- AgNa₂AsSe₄ (I4̄): DFT-r2SCAN lowest optical-branch frequency at the BZ center (negative for an imaginary mode) 24.30 cm-1
- WTaGe₂ (Pm): DFT-PBEsol lowest optical-branch frequency at the BZ center (negative for an imaginary mode) 49.48 cm-1
- BaB₂GeO₆ (R3̄), [0001] axis strained uniaxially by +1.5%: DFT-PBEsol lowest optical-branch frequency at the BZ center (negative for an imaginary mode) 96.71 cm-1, average high-frequency dielectric constant 3.343, directionally averaged long-wavelength refractive index 1.828, double refraction (n_e − n_o) -0.102
- CuSrBaO₂Se (I4/mmm), biaxially strained by +1% in the (001) plane: PET-MAD-S 1.6 (machine-learned potential) lowest optical-branch frequency at the BZ center (negative for an imaginary mode) 81.50 cm-1
- Ag2SiS2Te (Imm2): DFT-r2SCAN lowest optical-branch frequency at the BZ center (negative for an imaginary mode) 32.54 cm-1, mean κ_lat (T = 300 K) 0.766 W/(m·K), mean κ_lat of the monoisotopic crystal at T = 300 K 0.774 W/(m·K)
- PtNiF₆ (R3̄), biaxially strained by -1.5% in the (101̄0) plane: SevenNet-0 (machine-learned potential) lowest optical-branch frequency at the BZ center (negative for an imaginary mode) 131.6 cm-1
- NbSbP₂O₁₀ (P4mm), +1.6% biaxial strain parallel to (001), zero out-of-plane strain: DFT-r2SCAN lowest optical-branch frequency at the BZ center (negative for an imaginary mode) 11.21 cm-1, average high-frequency dielectric constant 3.748, directionally averaged long-wavelength refractive index 1.936
- TiFeCoGa (F-43m): HSEsol lowest optical-branch frequency at the BZ center (negative for an imaginary mode) 257.3 cm-1
- Ni₆NbGe (P6̄m2): DFT-PBEsol lowest optical-branch frequency at the BZ center (negative for an imaginary mode) 112.2 cm-1, basal-plane resistivity due to electron-phonon scattering at 300 K 33.41 uOhm cm, e-ph resistivity at 300 K (I ∥ c) 10.80 uOhm cm, electron-phonon coupling constant λ 0.127, electron mean free path at 300 K 10.61 nm
- NiGe (P4/nmm), -4.5% biaxial strain parallel to (110), zero out-of-plane strain: DFT-HSE06 lowest optical-branch frequency at the BZ center (negative for an imaginary mode) 126.6 cm-1
- Na2TiTeO6 (Fm-3m): DFT-PBEsol lowest optical-branch frequency at the BZ center (negative for an imaginary mode) -146.2 cm-1, average high-frequency dielectric constant 5.011, absorption edge at α = 10 μm⁻¹ 3.064 eV, reflectance R at λ = 589 nm 17.98 %, real refractive index (589 nm) 2.472, imaginary refractive index (589 nm) 0.001
- MgCs₂H₄ (I4/mmm): PBEsol+SOC lowest optical-branch frequency at the BZ center (negative for an imaginary mode) 62.58 cm-1